First-principles data

Calculations on a slab of hexagonal wurtzite Al0.75Sc0.25N(0001) in contact on both sides with the (0001) surface of short-circuited cobalt electrodes (8 cation planes thick, ordered alloy with zigzag chains of the rarer cation, hcp Co strained to fit the film, abrupt single-domain model, at the interface that the polarization points away from) with r2SCAN+rVV10 (remark: not checked against measurements; an electrode reconstructed) yield an areal density of Sc(film)–Co(electrode) contacts of 11.1 per nm², a minimum distance between Sc in the film and Co in the electrode of 2.70 Å and an average Sc(film)–Co(electrode) bond length of 2.97 Å.